1. Fe1 O1 (C2/c, #15), transition: Néel: r2SCAN+U fit to orders, Monte Carlo (remark: from a model that lacks a coupling along its rows) Néel point from a spin-model fit to magnetic orders 258 K [experimental value: Fe1 O1 (Fm-3m): Néel temperature 198 K (bulk)]